DFT results

## ordered W0.5Mo0.5S2, sheet
DFT (r2SCAN) results
ionization energy: 6.02 eV

## MoSSe, sheet, both in-plane lattice constants changed by -1%
DFT-PBEsol results
ionization energy: 5.57 eV

## CdNi2Cl6, sheet
PBEsol+U results
ionization energy: 7.60 eV

## SnSb2Te4, sheet, both in-plane lattice constants changed by +3%
DFT-PBE results
remark: doubtful: the k-points may have missed a band edge, or a crossing of bands
ionization energy: 5.13 eV

## ordered BiAsSe1.5Te0.5S, sheet
DFT-PBE results
ionization energy: 5.45 eV

## BiCl3 (bismuth chloride), sheet, keeping the YCl3 lattice
WC results
ionization energy: 7.64 eV

## CoNiBr4, sheet, both in-plane lattice constants changed by +1.5%
DFT-PBE results
ionization energy: 6.14 eV

## PbCl2, sheet, +1% uniaxial strain along a shortest lattice vector, other dimensions held
DFT-PBEsol results
ionization energy: 7.24 eV

## ZnSiCl6, sheet
DFT-PBEsol results
ionization energy: 7.48 eV

## As2S3 (arsenic(III) sulfide), sheet, in-plane uniaxial ε = +1%, ⊥ shortest lattice translation
HSE06@PBE results
ionization energy: 6.26 eV

## TiO2 (titanium dioxide), sheet
DFT-PBE results
ionization energy: 8.30 eV

## GeBi2Te4, sheet, both in-plane lattice constants changed by +3%
revPBE results
remark: doubtful
ionization energy: 4.67 eV